Calculated properties

ZrB$_2$ (space group P6/mmm), interstitial zinc atom
functional: optB86b-vdW on r2SCAN geometries
remark: not checked against measurements; may not be converged with the cell's size; it pushes an atom of B off its site
solution energy of Zn relative to bulk Zn: 7.45 eV

amorphous mixed oxide of indium, gallium and zinc in the atomic proportions 2:1:3, O atom (bonded to 2 In and 1 Zn; 3.99 Å from the defect) at an O vacancy (charge 0; the missing O was bonded to 3 In; nearest metals In at 1.9 Å, In at 2.0 Å, In at 2.6 Å, Ga at 2.7 Å and Ga at 3.2 Å)
functional: r2SCAN meta-GGA
remark: such values missed their lab check; a learned potential made the glass
C_Q (e²qQ/h) of ¹⁷O: 4.71 MHz
quadrupolar asymmetry parameter η$_Q$: 0.85

added oxygen atom in amorphous Cu$_{50}$Zr$_{50}$, in a single cell, at the most stable site, nearest Zr atoms at 2.26, 2.26, 2.30, 2.34, 2.37, 2.40 Å
functional: r2SCAN meta-GGA
remark: a most stable site has a host atom moved to another place, and a lower one may have been missed; a learned potential made the glass
ν$_{min}$ of the three O modes (host fixed): 313 cm^-1
O local vibrational mode (LVM) frequency (middle of three, fixed host): 341 cm^-1
wavenumber of the highest of three localised oxygen modes in a rigid host: 369 cm^-1

amorphous Al$_2$O$_3$ layer on beta-Ga$_2$O$_3$($\bar{2}$01), O atom (bonded to 3 Al at 1.73 to 1.86 Å; 2.4 Å from the defect's centre; 2.7 Å into the amorphous Al2O3 from the interface) at an O vacancy (charge 0; 4.4 Å into the amorphous Al2O3 from the interface) in a stack
functional: r2SCAN ΔSCF on HSE06 geometries
remark: atoms' shifts narrowly missed their lab check; one small model of the interface; the glass has partly ordered
XPS binding-energy shift of O 1s from the same atom's defect-free value: -0.26 eV

baddeleyite (ZrO$_2$), niobium-chlorine pair (Nb$_\text{Zr}$–Cl$_\text{O}$), charge -1, spin 1/2, on the O site with 3 Zr at a mean 2.09 Å, about C1 symmetry, nucleus: Nb with 6 O at 2.12 to 2.34 Å and 1 Cl at 2.39 Å, part of the defect and with the most spin
functional: r2SCAN on HSE06 geometries
remark: transition-metal guests' couplings missed their lab check; the orbital term is left out, and may be large; in a test radical the isotropic part was over 25% off the all-electron value
axial part (A∥ − A$_{iso}$)/2 of the niobium-93 hyperfine tensor: -63.8 MHz

Si(100)-(2×1), with one H on each dimer atom, etch step (*Si)2(*SiH)Si• + NF3(g) → (*Si)2(*SiH)SiF + NF2(g) (the dangling bond taking F from NF3), 1.18 nm² cell
functional: transition-state theory on RPBE//r2SCAN+rVV10
remark: r2SCAN+rVV10 missed its lab check on barriers; semilocal DFT tends to lower or remove radicals' barriers
log10 of the rate of passage through the TS in s⁻¹ per free site from the gas-phase reactant at 1 Torr and 25 °C: -0.2
log10 of the rate of passage through the TS in s⁻¹ per free site from the gas-phase reactant at 1 Torr and 250 °C: 1.3
log10 of the rate of passage through the TS in s⁻¹ per free site from the gas-phase reactant at 1 Torr and 600 °C: 2.3

fluorinated rutile GeO$_2$ (110) facet with 5.6 × 10¹⁴ terminal F/cm² and 5.6 × 10¹⁴ bridging F/cm², after replacement of 0.9 × 10¹⁴ O/cm² by 2 F each, reaction O(surface) + F2(g) → 2 F(surface) + 1/2 O2(g), periodic surface cell, 1.07 nm² in area
functional: RPBE//r2SCAN+rVV10
remark: not checked against measurements; a rebuilt layer, which a real surface needn't reach; sensitive to the slab's thickness
mean energy change of the reaction on going from zero to this coverage: -3.06 eV

gaseous AsClBr2, name: dibromochloroarsine
functional: binary-encounter-Bethe (BEB) theory on G0W0 levels//ωB97X-D3(BJ)
remark: not checked against measurements
electron energy at the ionization cross section maximum: 62 eV

bare (110)-oriented molybdenum surface, C atom (bonded to 3 H and C; one of 8 alike) of intact adsorbed Ti(OiPr)4, adsorbate coverage of 0.65 per nm²
functional: r2SCAN on r2SCAN+rVV10 geometries
ground-state partial charge on C from Bader analysis: 0.04 e
QTAIM charge of C in the presence of the core hole, including the hole's charge: -1.11 e
extra electrons in the adsorbate's Bader volumes with the core hole relative to the ground state (overestimate of charge transfer): 0.50
initial-state C 1s CLS range over like atoms (max − min): 0.34 eV

HfO$_2$ in the tetragonal P42/nmc phase, lattice-matched to the polar phase's (101) plane under +3% biaxial strain, in its own preferred orientation by energy
functional: r2SCAN+rVV10
remark: the tetragonal cell is distorted, and is tetragonal only on average
in-plane film stress, averaged over the two in-plane directions (tensile > 0): 2.5 GPa

reaction Rh(CH2CHCH2)(CO)2* → Rh(CO)2* + CH2CHCH2* on Si-terminated MnP-type RhSi(011) (axes b < a < c) precovered with 12.6 H per nm², slab area 1.58 × 10⁻¹⁴ cm² per cell
functional: rev-vdW-DF2
remark: this method missed its lab check on clean surfaces' barriers; the layer rearranges into a higher form than its reference, and a lower one may exist; the surface itself rearranges; only an estimate, as no saddle converged
energy barrier for the surface reaction from the adsorbed initial state: 0.51 eV

otherwise H-covered diamond(001)-2×1, reaction NH2* → NH* + H* (decomposition of an adsorbed fragment; the group's H moves to a surface C atom that is bonded to its site) at the two atoms of one dimer (C-NH2 and bare C), 1.01 nm² cell
functional: r2SCAN+rVV10
net Bader charge of the reacting C atom at the saddle point: -0.14 e
net Bader charge of the reacting N atom at the saddle point: -0.87 e
net Bader charge of the reacting H atom at the saddle point: 0.23 e

O vacancy near the interface of amorphous Al$_2$O$_3$ on single-layer MoS$_2$, a-Al$_2$O$_3$ side, 6.2 Å from interface 1, site with 3 Al nearest neighbors
functional: HSE06+D3(BJ)
remark: one site in one model
total spin moment in charge state 0: 0.00 Bohr magnetons
minimum Al–Al distance across the vacancy (q = 0): 2.81 Å

amorphous InGaZnO$_4$ slab bearing 6.9 OH per square nanometer of surface, band of the symmetric C-H stretch of CH2 bonded to C and Zn (one mode per cell) at the reacting site after the step O-H* + ZnEt2 → O-ZnEt* + C2H6, computational cell 1.2 nm² in area
functional: DFT (PBEsol)
remark: not checked against measurements; one small patch, and a learned potential made the glass; the product may have lower forms
per-cell infrared absorption intensity for light polarized normal to the surface: 5.9 km/mol

ZnO in the NaCl (B1) structure containing 4.17% sodium and 4.17% yttrium on the metal sites, fully relaxed Zn$_{44}$Na$_2$Y$_2$O$_{48}$ supercell, one special quasi-random structure
functional: r2SCAN+rVV10
remark: not checked against measurements
unit-cell dimension a: 4.292 Å

Be-Ge co-doped wurtzite GaN with 4.17% Be and 4.17% Ge on the cation sites, fully relaxed Ga$_{44}$Be$_2$Ge$_2$N$_{48}$ supercell, one special quasi-random structure
functional: DFT-LDA
remark: the same calculation in HSE06 missed its lab check
calculated energy gap (counting any defect levels): 2.09 eV